At the LAK on r2SCAN geometries level, an O atom (neighbours Ga at 1.79 Å (which has 4 O), Zn at 1.93 Å (5 O), In at 2.02 Å (4 O); 2.49 Å from the defect) at an O vacancy with one H 2.4 Å away (charge 0; as H on metal; the missing O was bonded to 2 In, 1 Ga and 1 Zn; the metals nearest to the vacant site are In at 2.0 Å, In at 2.1 Å, Ga at 2.2 Å, Zn at 2.5 Å and Zn at 3.6 Å) in a-In–Ga–Zn–O with cation ratio In:Ga:Zn = 1:3:2 (remark: not checked against measurements; a learned potential made the glass; this form is never the stable one in HSE06) shows a ¹⁷O isotropic hyperfine coupling constant of -32.3 MHz, a principal ¹⁷O hyperfine coupling constant of smallest magnitude of -22.2 MHz, an oxygen-17 principal hyperfine parameter A of intermediate magnitude of -22.4 MHz and a ¹⁷O hyperfine tensor eigenvalue of greatest magnitude of -52.2 MHz.
According to PBEsol ΔSCF on r2SCAN+rVV10 geometries, a C atom (bonded to 2 H and 2 C; one of 2 alike) of intact adsorbed Ru(EtCp)2 on adsorbate-free Cu (100) facet (adsorbate coverage of 0.99 per nm²) (remark: not checked against measurements; partly dissociated, with a bond stretched by over 18%) has a core-level C 1s binding-energy shift (relative to C bonded to 2 H and 2 C in gaseous Ru(EtCp)2, after adding the adsorbate-free surface's work function) of -0.73 eV.
According to harmonic transition-state theory on RPBE//rev-vdW-DF2, scission of a ring bond in cyclo[C(O)CHCHCHCHCH]*, yielding CHCHCHCHCHCO*, on Rh(100) has a decadic logarithm of the forward rate coefficient in s⁻¹ at 200 °C of 5.1, a decadic logarithm of the forward rate coefficient in s⁻¹ at 300 °C of 6.5, a decadic logarithm of the forward rate coefficient in s⁻¹ at 400 °C of 7.5 and a log10 k_r (s⁻¹) for the reverse reaction at 300 °C of 9.3.
At the harmonic transition-state theory on rev-vdW-DF2 level, the dissociation of adsorbed N(CH3)2 into adsorbed CH3NCH2 and H on the N-covered, Si-terminated NbSi2(10-12) surface (5.9 N nm⁻²) (cell cross-section 1.53 nm^2) (remark: this method missed its lab check on clean surfaces' barriers; the surface itself rearranges; the layer has a lower arrangement that the search missed; the barrier may be too low, as DFT didn't follow the whole path) shows a decadic logarithm of the forward rate coefficient in s⁻¹ at 200 °C of 0.9, a decadic logarithm of the forward rate coefficient in s⁻¹ at 300 °C of 3.1 and a decadic logarithm of the forward rate coefficient in s⁻¹ at 400 °C of 4.7.
At the BEEF-vdW on rev-vdW-DF2 geometries level, an ordered monolayer of the thiol C8H18S (R-SH → RS* + H*, R = octyl, H* on a surface anion) on clean h-La2O3(0001) surface (molecular coverage 2.99 nm⁻², 2 per periodic cell) (remark: this kind of calculation missed its lab check; such changes were mostly too negative; includes a rearrangement of the surface) shows a work function shift ΔΦ on coating (vacuum-level step, excluding band bending) of -0.31 eV.
According to r2SCAN+rVV10 on rescaled r2SCAN geometries, Br trapped at a vacancy of Ru in RuAl (Pm-3m) (remark: not checked against measurements; the small cell strains the interstitial, raising its energy) has a base-10 logarithm of the number of vacancies per host atom needed to bind half of the bromine atoms at 100 °C of -73.9, a base-10 logarithm of the number of vacancies per host atom needed to bind half of the bromine atoms at 400 °C of -41.5 and a base-10 logarithm of the number of vacancies per host atom needed to bind half of the bromine atoms at 800 °C of -26.5.
According to ωB97M-V//ωB97X-D3(BJ), the vapor-phase conversion of SiH3Br and AlH3 into SiH4 and AlH2Br by exchange of ligands (remark: not checked against measurements) has a 298 K activation enthalpy for the singlet channel measured from the separated-reactant asymptote of 2.3 kJ/mol.
At the PBEsol ΔSCF on r2SCAN+rVV10 geometries level, a C atom (in C5H7O2; bonded to 3 H and C; one of 2 alike) of reacted acetylacetone (enol) (split into C5H7O2 (on Zn) and H (on O)) on clean (10-10) surface of wurtzite ZnO (adsorbate coverage of 0.75 per nm²) (remark: other products may be lower) shows a C 1s BE (vs. E_vac of the adsorbate-free surface, one-point calibration to experiment) of 290.18 eV.
At the HSE06 hybrid DFT level, substitutional nitrogen on the oxygen site (N_O) in o-hafnia (Pca2_1) (O site with Hf coordination number 4 and average bond distance 2.18 Å, supercell moment 0 μB for charge +5, 1 μB for charge +4, metastable atomic arrangement for charge +4) (remark: it has rearranged away from the named sites; one charge is never the lowest (negative U); an unsure charge correction; a lower structure may be missing) shows a (+5/+4) CTL above the VBM of 3.84 eV and a (+5/+4) CTL below the CBM of 2.25 eV.
At the finite-field PBEsol level, those unreacted Ge-H bonds that were held in place (9 per cell) around the step SiH3CH3(g) → SiH2CH3* + H* (at two bonded surface atoms (bare Ge and bare Ge)) on otherwise H-covered Ge(110) (1.4 nm² cell) (remark: not checked against measurements; each bond is taken as a local mode) shows a ΣI_IR of their stretches (before the step, E ∥ surface normal) of 133 km/mol.
According to r2SCAN with HSE06 band edges, substitutional silicon on the oxygen site (Si_O) in rhombohedral LAO (remark: a further charge may be stable) has a maximum stable charge state of 6 e and a lowest stable defect charge state of -2 e.
According to r2SCAN meta-GGA, an In atom (bonded to 5 O; 3.87 Å from the defect) at two interstitial H from a split H2 (charge 0; as one H on metal and a hydroxyl; the metals nearest to either H are Zn at 1.6 Å, Zn at 1.7 Å, In at 2.6 Å, Zn at 2.6 Å and In at 2.6 Å) in amorphous In-Zn oxide (In:Zn = 2:1) (remark: not checked against measurements; a learned potential made the glass; with the core hole its sign may differ) has an In 1s binding energy shift in the initial-state approximation, relative to the In mean in the pristine film of 0.30 eV and an initial-state contribution to the In 1s binding energy shift, referenced to the same atom with no defect present of 0.16 eV.
At the RPBE-D3//r2SCAN+rVV10 level, acetic acid adsorbed on AlN(10-10), with one NH2 on each top Al and one H on each top N (coverage 1.08 per nm², reacted: split into C2H3O2 (unbound) and H (on N), 1 O-H bond opened) (remark: not checked against measurements; other products may be lower) shows a reactive chemisorption energy, gas-phase reference (negative = exothermic) of -1.17 eV.
According to RPBE-D3//r2SCAN+rVV10, HfCp(NMe2)3 adsorbed on Si(111), with one Cl on each top Si atom (molecular adsorption, coverage 0.87 nm⁻²) (remark: not checked against measurements; the gap nearly closes, so it's sensitive to the cell and method) has an electronic adsorption energy ΔE_ads, exothermic negative of -0.57 eV.
According to RPBE on r2SCAN geometries, Al migration by the interstitial mechanism in TaN (P-62m) (remark: not checked against measurements; a lower path may be missing) has a migration barrier E_m (∥ [001]) of 1.85 eV and a migration energy for three-dimensional diffusion of 2.06 eV.
At the LAK with a full core hole on r2SCAN geometries level, an O atom (neighbours In at 2.11 Å (which has 6 O), In at 2.13 Å (5 O), In at 2.23 Å (5 O), In at 2.25 Å (6 O)) in amorphous indium-gallium oxide (2:1 In:Ga) (quenched sample no. 5, free of defects, convolved with a 1 eV broadening function, energies calibrated on the observed peak of ZnO) (remark: not checked against measurements; a learned potential made the glass) shows a maximum cross-section σ_max of the 1st of 2 O K-edge absorption peaks of 1.08 Mb and an oxygen K-edge photoabsorption cross section at peak 2 of 2 of 0.70 Mb.
According to r2SCAN+rVV10, Au_6 cluster supported on a MoTe2 monolayer (no reaction with the surface) (remark: this method missed its lab check; the flat form isn't level) has a heaped or upright minus flat-lying energy difference of 0.08 eV.
According to G0W0@ωB97X-D3(BJ)//ωB97X-D3(BJ), gaseous OsOCl4 (name: tetrachlorooxoosmium) (remark: not checked against measurements) has an electron binding energy of occupied level 1, numbered downward from the highest with degenerate levels taken together of 10.4 eV, an electron binding energy of occupied level 2, numbered downward from the highest with degenerate levels taken together of 11.0 eV, an electron binding energy of occupied level 3, numbered downward from the highest with degenerate levels taken together of 11.8 eV, an electron binding energy of occupied level 4, numbered downward from the highest with degenerate levels taken together of 12.4 eV, an electron binding energy of occupied level 5, numbered downward from the highest with degenerate levels taken together of 13.3 eV and an electron binding energy of occupied level 6, numbered downward from the highest with degenerate levels taken together of 13.8 eV.
At the B3LYP-D4/C-PCM level, the second transition state in the aqueous cleavage of the Si-O bond of SiF3-OGa(OH)2(H2O) (a cluster model of a silicate of Ga) by water (3 further explicit waters, in pure water, associative path; at this point: H transfer) shows a Si-O bond distance (bond to the leaving group) of 1.671 angstrom and an absolute value of the imaginary frequency of 441 cm⁻¹.
At the r2SCAN ΔSCF on r2SCAN+rVV10 geometries level, a surface Ru atom (bonded to 9 Ru, and to N of the adsorbate; 0.1 Å above the adsorbate-free surface's top heavy atom) beside intact adsorbed HNEtMe on adsorbate-free Ru (0001) facet (adsorbate coverage of 0.99 per nm²) (remark: its lab check passed, but had no case like this) shows a Ru 3d5/2 core-level binding energy (CLBE, Fermi-level reference, aligned to one measured peak) of 279.82 eV, a Ru 3d5/2 core-level shift with respect to the substrate line of -0.18 eV, a Ru 3d5/2 initial-state shift vs. the substrate line of -0.15 eV and a final-state relaxation term in BE(Ru 3d5/2) − BE(substrate Ru 3d5/2) of -0.03 eV.
According to HSE06 on r2SCAN+rVV10 geometries, ZrO2 in the tetragonal P42/nmc structure with La replacing 6.25% of the cations and H replacing 3.12% of the anions (stress-free, Zr30La2O62H2 SQS supercell, one configuration) (remark: not checked against measurements) has a ΔE_HOMO relative to the polar Pca2_1 phase, aligned at the anions of 0.24 eV and a lowest unoccupied level relative to that of the polar Pca21 phase, aligned at the anions of 0.14 eV.
According to r2SCAN+rVV10, a bilayer of GaSe-type Ga2SeTe (Se-Ga-Ga-Te from the bottom) in AbbA CaaC stacking (stacking order: bottom → top, anions: uppercase) (remark: not checked against measurements) has a stacking energy relative to AbbA BccB of 4.52 meV per unit cell, an electrostatic potential jump from the vacuum below to the vacuum above of 702.3 mV and a 2D electron density lost by the bottom layer to the top layer of 0.43 ×10¹² cm⁻².
According to DD-r2SCAN, a vacancy–hydrogen defect pair (V_O–H_i) in HZO (Pc) (at an O site coordinated by 1 Hf and 2 Zr (mean distance 2.11 Å), magnetic moment 0 μB in charge state +1 and 1 μB in charge state 0) (remark: one charge is never the lowest (negative U); the host also self-traps holes; such values missed their lab check) has a vertical luminescence energy for valence-band hole capture, initial defect charge 0 of 4.37 eV and a vertical excitation energy from the VBM to the defect level, initial charge state +1 of 6.17 eV.
According to r2SCAN meta-GGA, an O vacancy near the interface of SiO2 on 4H-SiC, polar (0001)/(000-1) faces (3.5 Å into the amorphous SiO2 from interface 1, the Si face, (0001), of 4H-SiC against SiO2, total charge 0, reaction: Si-Si + HF → Si-F + H-Si) (remark: one path at one site in one model; only one step of a longer route, starting from an intermediate; not checked against measurements) has an E_a,fwd of 0.71 eV, a reverse barrier of 3.28 eV and a ΔE = E_final − E_initial of -2.57 eV.
According to DFT (PBEsol), interstitial Ga in alpha-quartz GeO2 (P3121) (in the lowest form on its migration path) (remark: a rival form or path lies close; not checked against measurements) has a defect relaxation volume in charge state +3 at E_F = E_VBM of 1.5 Å³ and a V_rel (q = +3, E_F = CBM) of 16.4 Å³.
According to PBE0-D3(BJ) on r2SCAN+rVV10 geometries, one Ar atom in glassy As2Se3 (remark: not checked against measurements; a learned potential made the glass) has an incorporation energy at the lowest-energy site (relative to the isolated gas species, negative if bound, median of 5 supercells) of -0.08 eV.
According to r2SCAN meta-GGA, O bound to the N vacancy in diniobium nitride (P-31m) (minimum-energy V_N site, O neighbors: 6 Nb) (remark: not checked against measurements; includes the vacancy's move to another kind of site) has a binding energy of interstitial oxygen to the vacancy excluding ZPE (positive for attraction) of 1.74 eV and a binding energy E_b between the vacancy and the O interstitial (zero-point vibrations included, positive if binding is favourable) of 1.74 eV.
According to r2SCAN+rVV10, the Mg monomer at an A step (square microfacet) on Ag(111) (remark: this method missed its lab check on barriers) has an E_a for hopping on the upper terrace of 0.043 eV, an E_d for hopping along the lower side of the step edge of 0.228 eV, a barrier for adatom descent by rolling over the step edge, from the upper-edge site of 0.332 eV, an Ehrlich–Schwöbel barrier via hopping (saddle-point energy at the step minus that on the terrace) of 0.320 eV, an E_a for step descent by exchange (initial state at the upper step edge) of 0.285 eV and an excess energy of the exchange-descent transition state over the terrace-diffusion transition state of 0.273 eV.
According to LAK on r2SCAN geometries, an H atom (neighbours Ga at 1.51 Å (which has 3 O); nearest O at 2.34 and 2.48 Å) at an O vacancy holding one H (charge -1; as H on metal; the missing O was bonded to 2 In and 2 Ga; nearest metals In at 1.6 Å, In at 2.1 Å, Ga at 2.2 Å, Ga at 2.3 Å and Zn at 3.4 Å) in amorphous In-Ga-Zn oxide (In:Ga:Zn = 2:3:1) (remark: such values missed their lab check, which had only other elements; a learned potential made the glass; metals trap two of the electrons, and in HSE06 such forms are almost never as stable as charge +1) has a ²H quadrupolar coupling constant (C_Q) of 0.092 MHz and an asymmetry parameter η of the electric field gradient tensor of 0.03.
According to r2SCAN+rVV10, the etch step *GaBr2 + HBr(g) → *GaBr2-Br + H (on 1 O) (HBr splitting its H-Br bond; once the site has reacted with 2 HBr) on pristine β-Ga2O3(010) (supercell cross-section 1.37 nm²) (remark: not checked against measurements; the surface is metastable, as it has a lower form) has a binding energy of the reactant to the surface (negative if bound) of -0.41 eV.
According to HISS, interstitial Si near the interface of HfO2/SiO2 on Si(001) (2.5 Å into the amorphous HfO2 from interface 2, the first interface of SiO2 with HfO2, bonded to 1 Hf + 3 O at charge +2, bonded to 1 Hf + 3 O at charge 0) (remark: one site in one model; includes a wider rearrangement of the stack; not converged with the cell's size; the same calculation in HSE06 missed its lab check) has a U_eff (q = +1) of -0.57 eV.
At the r2SCAN on r2SCAN+rVV10 geometries level, a surface Ge atom (bonded to 3 Si, and to C of the adsorbate; 2.0 Å below the adsorbate-free surface's top heavy atom) beside reacted GaMe3 (split into C2H6ClGa (with Cl from the slab, on Cl) and CH3 (on Ge)) on (100)-oriented Si0.5Ge0.5 in the 2×1 dimer reconstruction with one chemisorbed Cl at every dimer atom (adsorbate coverage of 0.82 per nm²) (remark: one random arrangement of the alloy; other products may be lower) shows a ground-state q_Bader(Ge) of 0.22 e and a Bader charge of Ge with the core hole (hole charge included) of -0.45 e.